When Zr-doped α-Ga₂O₃ (R-3c) with 6.25% of the Ga sites substituted (2.6×10²¹ cm⁻³) (periodic dopants in the neutral charge state, lattice vectors of the r2SCAN-relaxed undoped host, spin-orbit effects omitted) is calculated with LAK on r²SCAN geometries (remark: not checked against measurements; one dopant per cell can't show mixed charge states; dopant states pin the Fermi level, so the carrier count is an estimate), the number of free electrons per dopant is 0.85.
When substitutional B on the Be site in alpha-beryllia (total magnetic moment 0 μB for q = -1 and 1 μB for q = -2) is calculated with HISS (remark: it has rearranged away from the named sites; one charge is never the lowest (negative U); one vibration describes it poorly; such values missed their lab check), the Huang Rhys factor (charge -1, from the geometry of charge -2) is 41, the effective phonon energy (charge -1, along the -1/-2 configuration coordinate) is 62 meV, the effective phonon energy (charge -2, along the -1/-2 configuration coordinate) is 55 meV and the emission width at 0 K (hole capture at charge -2) is 0.76 eV.
We ran r²SCAN on an O atom (bonded to 4 Zn; 3.71 Å from the defect) at an O vacancy (charge +2; the missing O was bonded to 2 In and 2 Zn; nearest metals Zn at 2.0 Å, In at 2.4 Å, Zn at 2.6 Å, In at 2.9 Å and Zn at 3.3 Å) in amorphous indium zinc oxide with an atomic In:Zn ratio of 1:5 (remark: such values missed their lab check; a learned potential made the glass) and found that its quadrupole coupling C_Q of ¹⁷O is -2.32 MHz and its field-gradient asymmetry η is 0.53.
We ran HSE on antisite O on the N sublattice in disilicon dinitride oxide in Cmc2₁ (total magnetic moment 0 μB for q = +1 and 1 μB for q = 0) (remark: one charge is never the lowest (negative U); one vibration describes it poorly; from an extrapolated curve; such values missed their lab check) and found that its Huang Rhys factor (charge 0, from the geometry of charge +1) is 70.
We ran LDA + Landauer transport on (111)-twinned MnP-type NiSi with Ni replaced by Mn at the twin boundary (with 0.88 solute atoms per square nanometre) (remark: the same calculation in r2SCAN missed its lab check on pure metals' clean boundaries; what a magnetic solute adds depends strongly on the functional; may not be converged) and found that its specific resistance of one spin channel alone (spin up) is 3.02 fΩ m² and its specific resistance of one spin channel alone (spin down) is 3.19 fΩ m².
We ran PBEsol on r²SCAN geometries on Pd on N's site in Nb4N3 in I4/mmm (the lowest of the inequivalent sites) (remark: not checked against measurements) and found that its solution energy (against bulk Pd and N2) is 6.94 eV.
When an O atom (bonded to 3 Ga; 3.04 Å from the defect) at an O vacancy (charge +2; the missing O was bonded to 3 Ga; nearest metals Ga at 1.9 Å, Ga at 2.1 Å, Ga at 2.4 Å, Ga at 3.3 Å and Ga at 3.3 Å) in In-Ga-Zn oxide (amorphous, 1:3:2 metal atomic ratio) is calculated with r²SCAN (remark: not checked against measurements; a learned potential made the glass; includes a lasting rearrangement of the glass; without the cell's charged background, about 0.2 eV higher per unit of positive charge; with the core hole its sign may differ), the initial-state O 1s binding-energy shift (relative to its element's mean in the defect-free film) is 0.02 eV and the initial-state O 1s binding-energy shift (relative to the same atom without the defect) is -0.10 eV.
When substitutional Sn on the P site in InAlP₂ in P4̄m2 is calculated with HSE, the distance from the Sn atom to its nearest neighbour, Al (charge +1) is 2.60 Å, the displacement of the Sn atom from the lattice site (charge +1) is 0.25 Å, the distance from the Sn atom to its nearest neighbour, Al (charge 0) is 2.58 Å, the displacement of the Sn atom from the lattice site (charge 0) is 0.13 Å, the distance from the Sn atom to its nearest neighbour, Al (charge -1) is 2.56 Å and the displacement of the Sn atom from the lattice site (charge -1) is 0.02 Å.
We ran r²SCAN on PBEsol geometries on randomly placed Co vacancies in Co2Si in Pnma (6.2 per 100 lattice sites, or 9% of the Co sites, begun with parallel moments) (remark: any ferromagnetism of this host is weak, and may not be real; this functional tends to overestimate metals' moments) and found that its density of states at the Fermi level is 0.63 states/(eV atom).
When the reaction In-O + H2 → In-H + H-O of one molecule with one In-O bond in a-In₂O₃ (at one 2.13 Å bond picked for a low transition state, with the attacked In bonded to 5 O, and the leaving O to 4 In at angles of 102°, 112° and 141° to the bond, in the product) is calculated with r²SCAN+rVV10 (remark: a learned potential made the glass; other bonds change too; reducing the cations instead may be far more favourable), the Bader charge of the attacked In is 1.80 e, the Bader charge of the leaving O is -1.25 e, the Bader charge of the molecule's attacking H is -0.29 e and the Bader charge of the transferred H is 0.54 e.
We ran ωB97X-D3(BJ) on an intermediate of the gas-phase protolysis W(NH2)2Cl4 + NH3 → W(NH2)3Cl3 + HCl (singlet, whose only reacting bonds are the old H-N and the new W-N) and found that its W-Cl distance (bond that the reaction breaks) is 3.90 Å, its W-Cl Mayer bond order (bond that the reaction breaks) is 0.07, its H-N distance (bond that the reaction breaks) is 1.04 Å, its H-N Mayer bond order (bond that the reaction breaks) is 0.87, its W-N distance (bond that the reaction forms) is 2.23 Å and its W-N Mayer bond order (bond that the reaction forms) is 0.60.
We ran LAK on r²SCAN geometries on an O atom (bonded to 2 In and 1 Ga at 1.82 to 2.15 Å) in amorphous In-Ga oxide (In:Ga = 3:1) (defect-free, quenched sample 7) (remark: such values missed their lab check; a learned potential made the glass; the sign means little, as η is near 1) and found that its quadrupole coupling C_Q of ¹⁷O is -3.20 MHz.
When an In atom (bonded to 5 O; to 6 O without the defect; 2.60 Å from the defect) at an O vacancy holding one H (charge -1; as H on metal; the missing O was bonded to 2 In and 1 Ga; nearest metals Ga at 1.5 Å, In at 2.0 Å, In at 2.6 Å, In at 3.2 Å and Ga at 3.2 Å) in amorphous In-Ga oxide (In:Ga = 2:1) is calculated with HSE06 on r²SCAN geometries (remark: such values missed their lab check, which had only other elements; a learned potential made the glass; it may ionize in a larger cell; metals trap two of the electrons, and in HSE06 such forms are almost never as stable as charge +1; the sign means little, as η is near 1), the quadrupole coupling C_Q of ¹¹⁵In is -188 MHz.
When the reactant complex of the gas-phase oxidative addition RhCp(CO) + PH3 → RhH(PH2)Cp(CO) (total electron spin 0) is calculated with ωB97X-D3(BJ), the entropy at 298 K and 1 bar relative to the separated reactants is -147.9 J/(mol K) and the total Hirshfeld charge on the first reactant's atoms is -0.12 e.
We ran PBEsol on r²SCAN geometries on substitutional Re on the Ti site in dititanium nitride in P4₂/mnm (chemical potentials bounded by the elemental phases or spontaneous vacancy formation, competing compounds not considered) (remark: not checked against measurements) and found that its solution energy (Ti-rich, Re from bulk Re) is 1.74 eV and its solution energy (N-rich, Re from bulk Re) is -0.47 eV.
When the gas-phase dissociation AsH(OiPr)2 → AsH(OiPr) + OiPr is calculated with CCSD(T)//ωB97X-D3(BJ) (remark: not checked against measurements), the bond dissociation energy at 0 K is 3.28 eV.
When the elementary step CCHN* → CHC* + N* at the Co/Si-terminated (110) surface of CoSi₂ is calculated with rev-vdW-DF2 (remark: this method missed its lab check), the activation barrier from the adsorbed reactant is 1.08 eV.
We ran HSE06 ΔSCF on r²SCAN geometries on substitutional Ge on the Al site paired with a vacant N site in wurtzite aluminium nitride (charge -2, atom: Ge with 3 N at 2.34 to 2.86 Å and 4 Al at 2.36 to 2.89 Å, part of the defect) (remark: such values missed their lab check) and found that its core-level Ge 2p binding-energy shift (relative to Ge on Al's site at charge +1) is -4.44 eV.
When a surface Ti atom (bonded to H and 9 Ti, and to C of the adsorbate; 0.1 Å above the adsorbate-free surface's top heavy atom) beside reacted SiMe3(NMe2) (split into C5H14NSi (on Ti) and H (on Ti)) on clean (0001) surface of titanium (θ = 0.84 nm⁻²) is calculated with PBEsol ΔSCF on r²SCAN+rVV10 geometries (remark: its lab check passed, but had no case like this; other products may be lower), the core-level Ti 2p3/2 binding energy (from the Fermi level, calibrated to one measured line) is 453.78 eV and the core-level Ti 2p3/2 binding-energy shift (relative to the substrate's own line) is 0.05 eV.
We ran HSE06 on r²SCAN geometries on an H atom (neighbours Ga at 1.59 Å (which has 4 O); nearest O at 2.40 and 2.53 Å) at interstitial H (charge -1; as H on metal; nearest metals Ga at 1.6 Å, Ga at 2.5 Å, Zn at 2.6 Å, Ga at 2.9 Å and Ga at 3.1 Å) in amorphous Ga-Zn oxide (Ga:Zn = 2:1) (remark: such values missed their lab check, which had only other elements; a learned potential made the glass; usually not the lowest form at this charge) and found that its quadrupole coupling C_Q of ²H is 0.065 MHz and its field-gradient asymmetry η is 0.08.
When one Ne atom on free-standing monolayer h-BN with a 13-atom hole (the three rings about one B) whose 9 rim atoms each carry one H is calculated with rev-vdW-DF2 on r²SCAN+rVV10 geometries (remark: r2SCAN+rVV10 missed its lab check on the few such cases measured), the adsorption energy (in its physisorption well, negative if bound) is -0.052 eV.
When SiH₃ on the Si-terminated tetragonal WSi₂(112) surface at an initial Br coverage of 6.4 atoms/nm² (slab area 1.24 × 10⁻¹⁴ cm² per cell) is calculated with rev-vdW-DF2 (remark: the surface itself rearranges; the layer has a lower arrangement that the search missed), the shortest bond from adsorbate Si to surface W is 2.55 Å, the shortest bond from adsorbate Si to surface Si is 2.70 Å, the shortest bond from adsorbate H to surface Si is 1.67 Å and the longest Si-H bond length within the adsorbate is 1.68 Å.
We ran r²SCAN-D4/SMD//B3LYP-D4 on the aqueous cleavage of the Hf-O bond of Hf(OSiH3)2(OH)-OSiH3 (a cluster model of a silicate of Hf) by F⁻ (3 further explicit waters, etchant at 1 mol/L, a path on which the metal first binds the new group) (remark: this method missed its lab check; the metal has fewer neighbors than in many solids, so may react far more easily than its film; the metal may hold too few waters; ωB97M-V's barriers on metals are below measured ones; forms with a further bridge, which can be much lower, were left out) and found that its Gibbs energy barrier at 25 °C (largest rise from the reactants or any minimum reached first) is 60.1 kJ/mol and its log10 of the Eyring rate per bond in s⁻¹ (25 °C, 1 mol/L of etchant) is 2.3.
We ran ωB97M-V/SMD//B3LYP-D4 on the first transition state in the aqueous cleavage of the Ge-Si bond of GeH(OH)2-SiH3 (a cluster model of SiGe) by NH2O⁻ (3 further explicit waters, etchant at 1 mol/L, associative path; at this point: Ge-O forms and H transfer) and found that its Ge-Si Wiberg bond order (bond to the leaving group) is 0.94, its intrinsic atomic orbital charge on the central Ge is 1.00 e, its intrinsic atomic orbital charge on the leaving Si is 0.41 e and its Ge-O Wiberg bond order (forming bond) is 0.11.